PBEsol+DMFT at 600 K with a fixed double counting, paramagnetic predicts that Nb₁₅Fe₁₆Sb₁₆ in I-43m (double counting: fixed, bands: pbesol, kelvin: 600) has an energy gap from paramagnetic DMFT of 0.0 eV, a DMFT mass enhancement 1/Z of 1.68, a γ_DMFT per f.u. of 108.5 mJ/(mol K²), a largest long-lived local moment along one axis in paramagnetic DMFT of 0.57 μ_B and a maximum instantaneous local moment along a single axis (DMFT) of 1.78 μ_B. r²SCAN+rVV10 predicts that La₂PNSe₄ in P2₁ has a volume per atom of 24.7 A^3/atom. DFT-r2SCAN predicts that tetragonal Pt₂MnGa has an elastic shear modulus of 58 GPa and an E of 158 GPa. DFT-r2SCAN gives Sr₅P₂O₂ in Pbcm a ΔE_f of -1.99 eV atom⁻¹.